Computed values

Calculations on the reaction C2H3O2* + H2 → AcOH + H* at a full inhibitor layer of acetic acid (bound by AcOH → C2H3O2* + ½ H2; 6.7 per nm²) on bare (111) face of copper (surface cell area 1.48 nm², p = 10 Pa) with transition-state theory on rev-vdW-DF2//r2SCAN+rVV10 (remark: r2SCAN+rVV10 missed its lab check on layers' densities and losses; a higher saddle may lie on the way; other bonds change too) yield a common logarithm of the net per-site reaction rate in s⁻¹ at 150 °C, competition from other reactions ignored of -6.5, a common logarithm of the net per-site reaction rate in s⁻¹ at 250 °C, competition from other reactions ignored of -4.8, a common logarithm of the net per-site reaction rate in s⁻¹ at 350 °C, competition from other reactions ignored of -3.6 and a common logarithm of the net per-site reaction rate in s⁻¹ at 450 °C, competition from other reactions ignored of -2.8. With transition-state theory on optB88-vdW//r2SCAN+rVV10, we obtain for the reaction N-H* + Hf(NEtMe)4 → N-Hf(NEtMe)3* + HNEtMe (Hf(NEtMe)4 = tetrakis(ethylmethylamido)hafnium) at a full inhibitor layer of acetylacetone (enol) (bound by Hacac + NH2* → C5H7O2* + NH3; 3.4 per nm²), less one molecule per cell, on non-crystalline Si3N4 with 4.3 surface NH2 and 4.3 surface NH per square nanometer (surface cell area 1.16 nm², p = 10 Pa) (remark: not checked against measurements; crowded by its periodic images; from a constrained structure, not a true saddle; its edge-sharing tetrahedra may be unusually reactive; one patch of a glass that a learned potential made; the slab has a lower form; with estimated vibrations) a common logarithm of the net per-site reaction rate in s⁻¹ at 150 °C, competition from other reactions ignored of -20.4, a common logarithm of the net per-site reaction rate in s⁻¹ at 250 °C, competition from other reactions ignored of -17.4 and a common logarithm of the net per-site reaction rate in s⁻¹ at 350 °C, competition from other reactions ignored of -15.3. Calculations on the reaction Mo(NtBu)2(NMe2)2 → Mo(NtBu)(NMe2)2* + NtBu* (Mo(NtBu)2(NMe2)2 = bis(tert-butylimido)bis(dimethylamido)molybdenum) at a full inhibitor layer of pyridine (bound by pyridine → C5H4N* + ½ H2; 4.7 per nm²) on bare (110) face of tungsten (surface cell area 1.48 nm², p = 10 Pa) with transition-state theory on r2SCAN+rVV10 (remark: not checked against measurements; a surface atom is drawn up, over an unknown barrier; from a constrained structure, not a true saddle; the final products' energy is unknown; with estimated vibrations) yield a common logarithm of the net per-site reaction rate in s⁻¹ at 150 °C, competition from other reactions ignored of -73.5, a common logarithm of the net per-site reaction rate in s⁻¹ at 250 °C, competition from other reactions ignored of -60.7 and a common logarithm of the net per-site reaction rate in s⁻¹ at 350 °C, competition from other reactions ignored of -52.0. With transition-state theory on r2SCAN+rVV10, we obtain for the reaction [C2H5S2]* + MoO2Cl2 → Cl* + [C2H5S2]MoO2Cl at a full inhibitor layer of 1,2-ethanedithiol (bound by ethanedithiol + OH* → C2H5S2* + H2O; 2.7 per nm²) on a-Al2O3 slab with 7.2 surface OH per nm² (surface cell area 1.11 nm², p = 10 Pa) (remark: not checked against measurements; an unconfirmed saddle; in the adsorbed product the ligand only bridges to the surface; one patch of a glass that a learned potential made; the separated products may be too high; the slab has a lower form; with estimated vibrations) a common logarithm of the net per-site reaction rate in s⁻¹ at 250 °C, competition from other reactions ignored of 3.1, a common logarithm of the net per-site reaction rate in s⁻¹ at 400 °C, competition from other reactions ignored of 2.1 and a common logarithm of the net per-site reaction rate in s⁻¹ at 550 °C, competition from other reactions ignored of 1.5. Calculations on the reaction [C4H7O]* + Ru(tmm)(CO)3 → [C4H7O]Ru(tmm)(CO)2* + CO (Ru(tmm)(CO)3 = tricarbonyl(trimethylenemethane)ruthenium) at a full inhibitor layer of butanal (bound by butanal → C4H7O* + ½ H2; 5.9 per nm²), less one molecule per cell, on bare (110) face of molybdenum (surface cell area 1.54 nm², p = 10 Pa) with transition-state theory on rev-vdW-DF2//r2SCAN+rVV10 (remark: not checked against measurements; from a constrained structure, not a true saddle; the final products' energy is unknown; with estimated vibrations) yield a common logarithm of the net per-site reaction rate in s⁻¹ at 150 °C, competition from other reactions ignored of -33.2, a common logarithm of the net per-site reaction rate in s⁻¹ at 250 °C, competition from other reactions ignored of -27.5 and a common logarithm of the net per-site reaction rate in s⁻¹ at 350 °C, competition from other reactions ignored of -23.5. With transition-state theory on r2SCAN+rVV10, we obtain for the reaction OMe* + SiMe3(NMe2) → NMe2* + SiMe3(OMe) (SiMe3(NMe2) = (dimethylamino)trimethylsilane) on α-cristobalite SiO2(101) surface with 4.9 OCH3 groups per nm² (surface cell area 1.63 nm², p = 10 Pa) (remark: this method missed its lab check on sticking probabilities; a lower, reacted state exists) a common logarithm of the net per-site reaction rate in s⁻¹ at 150 °C, competition from other reactions ignored of -20.9, a common logarithm of the net per-site reaction rate in s⁻¹ at 250 °C, competition from other reactions ignored of -17.8, a common logarithm of the net per-site reaction rate in s⁻¹ at 350 °C, competition from other reactions ignored of -15.7 and a common logarithm of the net per-site reaction rate in s⁻¹ at 450 °C, competition from other reactions ignored of -14.2. With transition-state theory on optB88-vdW//r2SCAN+rVV10, we obtain for the reaction [C2H3O2]* + Ru(EtCp)(dmpd) → dmpd* + [C2H3O2]Ru(EtCp)* (Ru(EtCp)(dmpd) = (2,4-dimethylpentadienyl)(ethylcyclopentadienyl)ruthenium) at a full inhibitor layer of acetic acid (bound by AcOH → C2H3O2* + ½ H2; 7.6 per nm²), less one molecule per cell, on bare (0001) face of ruthenium (surface cell area 1.57 nm², p = 10 Pa) (remark: not checked against measurements; from a constrained structure, not a true saddle; the final products' energy is unknown; with estimated vibrations) a common logarithm of the net per-site reaction rate in s⁻¹ at 150 °C, competition from other reactions ignored of -48.7, a common logarithm of the net per-site reaction rate in s⁻¹ at 250 °C, competition from other reactions ignored of -39.6 and a common logarithm of the net per-site reaction rate in s⁻¹ at 350 °C, competition from other reactions ignored of -33.4. With transition-state theory on rev-vdW-DF2//r2SCAN+rVV10, we obtain for the reaction Ru(dmbd)(CO)2* + H2 → RuH(CO)2(dmbd·H)* (and then RuC8H12O2 leaves to the gas) on a-HfO2 with 6.7 OH groups per nm² after chemisorption of Ru(DMBD)(CO)3 as Ru(DMBD)(CO)2* with loss of CO (surface cell area 1.19 nm², p = 10 Pa) (remark: not checked against measurements; an upper limit; one patch of a glass that a learned potential made; the precursor's own reaction is doubtful; the saddle may be that of another motion) a common logarithm of the net per-site reaction rate in s⁻¹ at 150 °C, competition from other reactions ignored of -3.9, a common logarithm of the net per-site reaction rate in s⁻¹ at 250 °C, competition from other reactions ignored of -2.1, a common logarithm of the net per-site reaction rate in s⁻¹ at 350 °C, competition from other reactions ignored of -0.8 and a common logarithm of the net per-site reaction rate in s⁻¹ at 450 °C, competition from other reactions ignored of 0.1. Calculations on the reaction Ru(tmm)(CO)3 → Ru(tmm)(CO)2* + CO (Ru(tmm)(CO)3 = tricarbonyl(trimethylenemethane)ruthenium) at a full inhibitor layer of acetic acid (bound by AcOH + OH* → C2H3O2* + H2O; 4.5 per nm²) on hydroxylated monoclinic ZrO2(-111) with 4.5 bridging OH nm⁻² (surface cell area 1.33 nm², p = 10 Pa) with transition-state theory on ωB97M-V//r2SCAN+rVV10 (remark: not checked against measurements; from a constrained structure, not a true saddle; the final products' energy is unknown; with estimated vibrations) yield a common logarithm of the net per-site reaction rate in s⁻¹ at 150 °C, competition from other reactions ignored of -31.8, a common logarithm of the net per-site reaction rate in s⁻¹ at 250 °C, competition from other reactions ignored of -25.9 and a common logarithm of the net per-site reaction rate in s⁻¹ at 350 °C, competition from other reactions ignored of -21.8. Calculations on the reaction SiMe2(NMe2)2 → C6H17N2Si* + H* (by C-H scission, on the surface's metal atoms; SiMe2(NMe2)2 = bis(dimethylamino)dimethylsilane) on bare TiN(100) (1.16 nm² cell, gas at 10 Pa) with transition-state theory on optB88-vdW//r2SCAN+rVV10 (remark: r2SCAN+rVV10 missed its lab check on sticking probabilities; assumes that the H is carried off; with estimated vibrations) yield a common logarithm of the net per-site reaction rate in s⁻¹ at 150 °C, competition from other reactions ignored of -7.9, a common logarithm of the net per-site reaction rate in s⁻¹ at 250 °C, competition from other reactions ignored of -7.4, a common logarithm of the net per-site reaction rate in s⁻¹ at 350 °C, competition from other reactions ignored of -7.1 and a common logarithm of the net per-site reaction rate in s⁻¹ at 450 °C, competition from other reactions ignored of -6.8.